First-principles data

Σ19 (116)[1-10] symmetric tilt bicrystal of bcc W with N at the grain boundary, solute in interstitial positions, 3.23 per nm² of boundary area; r2SCAN; shortest N–W interatomic distance: 2.04 Å; q<sub>Bader</sub>(N solute): -1.52 e; dilation normal to the GB plane relative to the clean GB: 0.08 Å